* HfTaNi$_4$Si$_4$ (space group Cmmm, #65): r²SCAN average nearest-neighbor distance around Ta (CN = 16) 2.932 Å